Computed values

1. MgP2 (P43212, No. 96), sulfur substitutional on phosphorus, on the 8b lattice site at 0.02, 0.02, 0.63: HSE06 hybrid DFT (remark: further charges may be stable) (−/+) charge transition level above the VBM 1.49 eV, (−/+) charge transition level below the CBM 0.66 eV
2. Ca4MgSi2N6 (Fddd), C on N's site, site 16f at 0.12 0.49 0.12: HSE06 hybrid DFT (0/+) charge transition level above the VBM 0.02 eV, (0/+) charge transition level below the CBM 3.63 eV, (−/0) charge transition level above the VBM 1.19 eV, (−/0) charge transition level below the CBM 2.45 eV
3. chalcopyrite AlCuTe2, aluminum-on-copper antisite defect: HSE06 hybrid DFT (remark: further charges may be stable) (0/2+) charge transition level above the VBM 1.11 eV, (0/2+) charge transition level below the CBM 1.16 eV, (−/0) charge transition level above the VBM 2.21 eV, (−/0) charge transition level below the CBM 0.05 eV, (4−/−) charge transition level above the VBM 2.23 eV, (4−/−) charge transition level below the CBM 0.03 eV
4. cubic CdSe (F-43m, No. 216), fluorine substitutional on selenium: r2SCAN+rVV10 with HSE06 band edges (0/+) charge transition level above the VBM 1.51 eV, (0/+) charge transition level below the CBM 0.01 eV